Simulation summary

We ran PBEsol on a Cu6Zn(10-11) slab (R-3, No. 148) (film thickness 12.7 Å) and found that its calculated E_g is 0.00 eV. We ran r²SCAN+SOC on a neutral native Se interstitial in Cu2ZnAlSe4 (I-42m, No. 121) (32-atom supercell) and found that its density of states N(E) averaged over approximately E_F ± 0.4 eV is 0.467 states/eV per atom. We ran LDA on a CdC4N2H4Cl2(100) slab (C2/m, No. 12) (film thickness 5.8 Å) and found that its E_vac − E_VBM is 6.24 eV. When Ba-site Rb in BaLa2O4 (Fd-3m, No. 227) (1/4 substitution) is calculated with HSE06 (remark: doubtful), the net spin magnetisation per cell is 0.000 μ_B and the maximum site-projected spin moment is 0.001 μ_B.